Computed values

* GaSnAsS in #160: DFT (PBE) formation energy -0.3 eV per atom
* ordered Hf0.5Ti0.5O2 in #35: GW (G₀W₀@r²SCAN) calculated band gap 4.6 eV [experiment: Hf0.5Ti0.5O2 (orthorhombic, Pbcn): optical gap = 3.42 eV (film, as deposited, indirect allowed transition, XPS Hf:Ti 0.48:0.52, optical absorption)]
* K2AgAsCl6 in #225: r²SCAN+rVV10 density 2.97 g/cm³, energy above competing phases 26 meV/atom, cohesive energy 2.99 eV/atom
* LiLa2FeO6 in #148: r²SCAN+U calculated least direct gap 1.88 eV
* ordered LiMg0.5Cd1.5 in #65: r2SCAN meta-GGA net magnetic moment 0.0 μB per atom
* LuCuS2 in R3m: r2SCAN meta-GGA largest coupling of a longitudinal thickness vibration 2.1 %, largest longitudinal piezoelectric strain coefficient 12.8 pC/N, largest longitudinal piezoelectric stress coefficient 0.62 C/m², largest transverse coefficient e31,f of a clamped film 0.85 C/m², largest longitudinal piezoelectric voltage coefficient 83.1 mV m/N, largest harvesting figure e31,f²/ε 4.4 GPa
* SnGeSi2H2 in #156: r²SCAN+rVV10 net magnetic moment 0.0 μB per atom
* ThAlSi2 in #164: r2SCAN meta-GGA calculated band gap 0.0 eV
* Sb2O3 in #14: r2SCAN meta-GGA formation energy -1.4 eV per atom [experiment: Sb4O6 (senarmontite, cubic, Fd-3m): formation enthalpy = -336.8 kcal/mol (298 K)]
* Sr2ScTaO6 in #12: r2SCAN meta-GGA calculated band gap 3.9 eV
* Ti2AlSb3 in P-4m2: r2SCAN meta-GGA volume 20 Å³ per atom
* Ni3Si6As2P7 in Imm2: r2SCAN meta-GGA net magnetic moment 0.0 μB per atom
* CuBeF4 in #14: r²SCAN+rVV10 volume 11 Å³ per atom
* MgGa4N4 in #166: r2SCAN meta-GGA mean electron effective mass 0.19 electron masses
* Hg3HfSe2F6 in #164: r²SCAN+D4 volume 21 Å³ per atom
* NiCuSb2 in #164: r2SCAN meta-GGA plasma energy in r2SCAN 6.23 eV, resistivity at 300 K of a square wire 8 nm wide in r2SCAN 20.5 μΩ cm, phonon-limited resistivity at 77 K by Ziman's formula in r2SCAN 1.69 μΩ cm, rise of the phonon-limited resistivity with temperature at 300 K in r2SCAN 0.35 % per K, Drude lifetime of the electrons at 300 K in r2SCAN 13.6 fs, ratio of the highest to the lowest resistivity by direction 1.71
* CaTiF6 in #225: r2SCAN meta-GGA electronic permittivity 2.05, lowest optical vibration at Γ -15 cm⁻¹, highest vibration at Γ, with the longitudinal shift 703 cm⁻¹
* La3NbSb5 in P63/mcm: a learned potential, quasi-harmonic to first order, on a structure that the potential relaxed and DFT didn't mean linear thermal expansion at 300 K by a learned potential 14.5 10⁻⁶/K, mean Grüneisen parameter at 300 K by a learned potential 2.06, thermal pressure coefficient at 300 K by a learned potential 3.06 MPa/K, thermal expansion along a at 300 K by a learned potential 12.1 10⁻⁶/K, thermal expansion along b at 300 K by a learned potential 12.1 10⁻⁶/K, thermal expansion along c at 300 K by a learned potential 19.3 10⁻⁶/K
* Na2Ba2UO2S4 in #2: r2SCAN meta-GGA formation energy -2.3 eV per atom
* BaCrTe2 in #63: r²SCANh band gap by r2SCANh 1.48 eV, excess of the least direct gap over the band gap by r2SCANh 0.14 eV
* SrLaCd2Ge2 in #164: DFT (PBEsol) phonon-limited resistivity at 300 K along the best direction 85.88 μΩ cm, ratio of the highest to the lowest resistivity by direction 2.16, phonon-limited resistivity at 77 K by Ziman's formula 23.69 μΩ cm, rise of the phonon-limited resistivity with temperature at 300 K 0.34 % per K, Drude lifetime of the electrons at 300 K 7.4 fs, plasma energy in PBEsol 2.51 eV
* monoclinic TbNbO4: r²SCAN, quasi-harmonic to first order mean linear thermal expansion at 300 K by r2SCAN 9.8 10⁻⁶/K, mean linear thermal expansion from 300 to 1000 K by r2SCAN 10.9 10⁻⁶/K, mean Grüneisen parameter at 300 K by r2SCAN 1.67, thermal pressure coefficient at 300 K by r2SCAN 4.23 MPa/K
* Mo4C3 in #187: DFT-LDA depth of absorption at 30.4 nm by TDDFT 8.1 nm, depth of absorption at 58.4 nm by TDDFT 5.8 nm, reflectance at 30.4 nm by TDDFT 2.19 %, reflectance at 58.4 nm by TDDFT 28.3 %
* TbSc4S5 in #12: r2SCAN meta-GGA volume 18 Å³ per atom